Simulation summary

Q: What does GGA-PBE give for cinnabar-type CdTe (P3221)?
A: The lattice constant a is 4.618 Å, the lattice constant c is 10.48 Å, the density is 6.177 g/cm³, the mean distance to the nearest neighbour is 2.892 Å and the shortest distance between two atoms is 2.892 Å.
Experimentally, CdTe (cubic, F-43m) has a density of 5.86 g/cm³.

Task: estimate the DFT-LDA result for the Va_O⁰ defect (next to 1 Ti and 2 Zr) in TiZrO₄ (No. 26) (24-atom cell, μ_i = μ_i(pure element)).
Answer: formation energy 6.1 eV

Q: What does GGA-PBEsol give for the Va_O⁰ defect (site 3 of 4) in SiGe₃O₈ (No. 5) (24-atom cell, μ_i = μ_i(pure element))?
A: The formation energy is 3.1 eV.

Task: estimate the GGA-PBEsol result for a sheet of SnPbO₂.
Answer: ionization energy 4.6 eV

Task: estimate the GGA-PBE result for Lu₂RbCsSe₄ (No. 12).
Answer: hole mass (harmonic mean over directions) 0.401 m_e, shear modulus (Hill average) 22.56 GPa and Young's modulus (Hill average) 56.07 GPa

Q: What does WC give for MgCdGa4O8 (R3m) (remark: doubtful: it includes the strain energy of another functional's geometry)?
A: The energy of mixing from MgGa2O4 and CdGa2O4 in the R3m structure is -3.253 meV/atom.

Q: What does GGA-PBE give for the Ge_B defect in KBBF (Be₂KBO₃F₂) (site fraction 1/4)?
A: The lattice constant a is 4.529 Å, the lattice constant c is 19.52 Å, the mean distance from the doped site to its 3 nearest neighbours is 1.782 Å and the change in volume per atom is 3.344 %.

Q: What does GGA-PBEsol give for a (112̄0)-oriented AlIn₂As₃ surface (No. 156) (film thickness 4.2 Å)?
A: The ionization energy is 5.3 eV.

Task: estimate the PET-OMAD-S (machine-learned potential) result for a (110)-oriented Heusler Pd₂LiGe surface (film thickness 4.2 Å).
Answer: surface energy 0.9 J/m2

Task: estimate the DFT-LDA result for InAlSc₆Y₂N₁₀ (No. 1).
Answer: mean electron effective mass 0.28 m_e

Q: What does r2SCAN+D3(BJ) give for BaGe₃ (No. 194) (remark: doubtful: it includes the strain energy of another functional's geometry)?
A: The formation energy is -0.4 eV/atom.

Task: estimate the PET-OMAD-S (machine-learned potential) result for a (101̄0)-oriented beta-Nb₂N surface (No. 162) (film thickness 13.7 Å).
Answer: surface energy 2.6 J/m2

Task: estimate the GGA-PBEsol result for TiHfPbSrO₆ (No. 25).
Answer: volume 13 Å³/atom

Q: What does GGA-PBE give for HfCdO₃ (No. 8)?
A: The formation energy is -2.5 eV/atom.

Task: estimate the r²SCAN result for SiGe (No. 186).
Answer: formation energy 0.0 eV/atom

Task: estimate the r2SCAN+rVV10 result for BaPbSO6 (F-43m) (remark: doubtful: the average over energy may be far from the value at the Fermi level itself, and can even change the other way).
Answer: density of states within about 0.4 eV of the Fermi level 0.798 states/eV per atom